{"compound": "MgHg3ZnTe5 (magnesium mercury zinc telluride)", "space_group": "R3m", "system": "+2.4% [11-20] uniaxial strain, lateral dimensions fixed", "method": "r2SCAN", "elastic strain energy [meV per atom]": 3.763, "longitudinal stress in uniaxial tension (+) or compression (−) [GPa]": 1.458}
{"compound": "TiNi2 intermetallic", "space_group": "Fd-3m", "system": "uniaxially strained by +0.8% along [001]", "method": "EAM (force field)", "elastic strain energy [meV per atom]": 0.374, "longitudinal stress in uniaxial tension (+) or compression (−) [GPa]": 1.164}
{"compound": "Li4CuNBrCl", "space_group": "Imm2", "system": "-1% isotropic strain within the (010) plane", "method": "PBEsol", "elastic strain energy [meV per atom]": 1.214, "mean in-plane normal stress in the tension-positive convention [GPa]": -1.231}
{"compound": "MgCdHg2Se4 (magnesium cadmium mercury selenide)", "space_group": "I-42m", "system": "+1.6% [100] uniaxial strain, lateral dimensions fixed", "method": "PBEsol", "elastic strain energy [meV per atom]": 1.358, "longitudinal stress in uniaxial tension (+) or compression (−) [GPa]": 0.968}
{"compound": "Cd2HgZnSe3S", "space_group": "Pmm2", "system": "+2.4% isotropic strain within the (001) plane", "method": "SCAN+rVV10", "elastic strain energy [meV per atom]": 4.234, "mean in-plane normal stress in the tension-positive convention [GPa]": 1.076}
{"compound": "Ga2AlPAs2", "space_group": "I-4m2", "system": "under biaxial strain of +1.6% in the (001) plane, other dimensions fixed", "method": "PET-OMAD-S (machine-learned potential)", "elastic strain energy [meV per atom]": 5.187, "mean in-plane normal stress in the tension-positive convention [GPa]": 2.302}
{"compound": "Y3CuSnS7 (yttrium copper tin sulfide)", "space_group": "P63", "system": "+1% isotropic strain within the (0001) plane", "method": "PBEsol", "elastic strain energy [meV per atom]": 0.928, "mean in-plane normal stress in the tension-positive convention [GPa]": 0.718}
{"compound": "B1 scandium nitride", "system": "+3% isotropic strain within the (110) plane", "method": "r2SCAN", "elastic strain energy [meV per atom]": 30.18, "mean in-plane normal stress in the tension-positive convention [GPa]": 13.52}
{"compound": "CaIrO3-type magnesium metagermanate", "system": "+1% isotropic strain within the (010) plane", "method": "PBEsol", "elastic strain energy [meV per atom]": 2.511, "mean in-plane normal stress in the tension-positive convention [GPa]": 4.301}
{"compound": "AgGaGeSe4", "space_group": "I-4", "system": "+2.4% uniaxial strain along [100], other dimensions held", "method": "r²SCAN+D3(BJ)-ATM", "elastic strain energy [meV per atom]": 2.356, "longitudinal stress in uniaxial tension (+) or compression (−) [GPa]": 1.237}
{"compound": "ordered ZnS0.5Se0.5", "space_group": "P3m1", "system": "uniaxially strained by +0.75% along [0001]", "method": "PBEsol", "elastic strain energy [meV per atom]": 0.259, "longitudinal stress in uniaxial tension (+) or compression (−) [GPa]": 0.870}
{"compound": "Al3PAs2", "space_group": "P3m1", "system": "uniaxially strained by -1% along [1-100]", "method": "PBEsol", "elastic strain energy [meV per atom]": 0.773, "longitudinal stress in uniaxial tension (+) or compression (−) [GPa]": -1.102}
{"compound": "hcp Au", "space_group": "P63/mmc", "system": "+1% uniaxial strain along [11-20], other dimensions held", "method": "r2SCAN", "remark": "doubtful: the k-mesh, or the interpolation on it, may be too coarse", "elastic strain energy [meV per atom]": 1.266, "longitudinal stress in uniaxial tension (+) or compression (−) [GPa]": 2.218}
{"compound": "zincblende magnesium telluride", "system": "+2.4% [110] uniaxial strain, lateral dimensions fixed", "method": "LDA", "elastic strain energy [meV per atom]": 2.970, "longitudinal stress in uniaxial tension (+) or compression (−) [GPa]": 1.366}
{"compound": "β-silicon nitride", "system": "uniaxially strained by +1% along [0001]", "method": "PBEsol", "elastic strain energy [meV per atom]": 1.565, "longitudinal stress in uniaxial tension (+) or compression (−) [GPa]": 4.763}
{"compound": "In2GaAl2N5", "space_group": "R3m", "system": "+2% uniaxial strain along [1-100]", "method": "SevenNet-0 (machine-learned potential)", "elastic strain energy [meV per atom]": 3.272, "longitudinal stress in uniaxial tension (+) or compression (−) [GPa]": 4.084}
{"compound": "ordered Si0.5Sn0.5", "space_group": "P-6m2", "system": "+0.8% isotropic strain within the (0001) plane", "method": "MACE-MPA-0 (machine-learned potential)", "elastic strain energy [meV per atom]": 1.224, "mean in-plane normal stress in the tension-positive convention [GPa]": 0.871}
{"compound": "wurtzite silicon carbide", "system": "+1.6% isotropic strain within the (11-20) plane", "method": "GFN1-xTB (tight binding)", "elastic strain energy [meV per atom]": 8.121, "mean in-plane normal stress in the tension-positive convention [GPa]": 7.069}
{"compound": "α-boron", "system": "uniaxially strained by -1.5% along [11-20]", "method": "PBEsol", "elastic strain energy [meV per atom]": 2.397, "longitudinal stress in uniaxial tension (+) or compression (−) [GPa]": -7.165}
{"compound": "SnSi2Ge3", "space_group": "I-4m2", "system": "-1% uniaxial strain along [001]", "method": "r2SCAN", "elastic strain energy [meV per atom]": 0.776, "longitudinal stress in uniaxial tension (+) or compression (−) [GPa]": -0.992}
{"compound": "ZnInAlS4 (zinc indium aluminum sulfide)", "space_group": "I-4", "system": "-3% isotropic strain within the (100) plane", "method": "r2SCAN", "elastic strain energy [meV per atom]": 9.074, "mean in-plane normal stress in the tension-positive convention [GPa]": -2.229}
{"compound": "ScGaZnO4", "space_group": "R3m", "system": "+0.75% biaxial strain in the (0001) plane", "method": "LDA", "elastic strain energy [meV per atom]": 1.228, "mean in-plane normal stress in the tension-positive convention [GPa]": 2.336}
{"compound": "InAl3P2As2", "space_group": "R3m", "system": "+2% biaxial strain in the (0001) plane", "method": "SevenNet-0 (machine-learned potential)", "elastic strain energy [meV per atom]": 7.697, "mean in-plane normal stress in the tension-positive convention [GPa]": 2.561}
{"compound": "Mn2CoGe (manganese cobalt germanide)", "space_group": "F-43m", "system": "[110]–[001] shear strain: +1.5%", "method": "MACE-MPA-0 (machine-learned potential)", "elastic strain energy [meV per atom]": 1.178, "shear component of the stress tensor [GPa]": 2.118}
{"compound": "tantalum tetratelluride", "space_group": "P4/mcc", "system": "[110]–[001] shear strain: +2.25%", "method": "LDA", "elastic strain energy [meV per atom]": 0.438, "shear component of the stress tensor [GPa]": 0.216}
{"compound": "BSeCl", "space_group": "Amm2", "system": "+2% uniaxial strain along [010]", "method": "r²SCAN+D3(BJ)", "elastic strain energy [meV per atom]": 0.420, "longitudinal stress in uniaxial tension (+) or compression (−) [GPa]": 0.266}
{"compound": "GaB2P3", "space_group": "P3m1", "system": "-0.8% isotropic strain within the (0001) plane", "method": "PBEsol", "elastic strain energy [meV per atom]": 1.423}
{"compound": "Zr2SiGeO8", "space_group": "I-4m2", "system": "+2% isotropic strain within the (110) plane", "method": "PBEsol", "elastic strain energy [meV per atom]": 8.252, "mean in-plane normal stress in the tension-positive convention [GPa]": 5.751}
{"compound": "magnesium metasilicate post-perovskite", "system": "[010]–[100] shear strain: +2.25%", "method": "PET-OMat-S (machine-learned potential)", "elastic strain energy [meV per atom]": 0.758, "shear component of the stress tensor [GPa]": 1.301}
{"compound": "delafossite AgInO2", "space_group": "R-3m", "system": "-2.4% uniaxial strain along [1-100]", "method": "PBEsol", "elastic strain energy [meV per atom]": 3.470, "longitudinal stress in uniaxial tension (+) or compression (−) [GPa]": -3.143}
{"compound": "Ra2AuInO4 (radium gold indium oxide)", "space_group": "P4/mmm", "system": "+1.5% isotropic strain within the (110) plane", "method": "r²SCAN+D3(BJ)", "elastic strain energy [meV per atom]": 4.887, "mean in-plane normal stress in the tension-positive convention [GPa]": 2.690}
{"compound": "lanthanum indate", "space_group": "P63/mmc", "system": "-3% [11-20] uniaxial strain, lateral dimensions fixed", "method": "r²SCAN+SOC", "elastic strain energy [meV per atom]": 9.734, "longitudinal stress in uniaxial tension (+) or compression (−) [GPa]": -6.760}